Calculated properties

When strontium aluminum niobate (P4/mmm) ([100] axis strained uniaxially by +0.75%) is calculated with PET-OMAD-S (machine-learned potential), the energy relative to the unstrained cell is 0.623 meV/atom and the uniaxial stress, positive in tension is 2.199 GPa.
When NbSnS2Se2 (P2/m) (under biaxial strain of -1.6% in the (100) plane) is calculated with PBE+D3(BJ) (remark: doubtful), the energy relative to the unstrained cell is 4.831 meV/atom.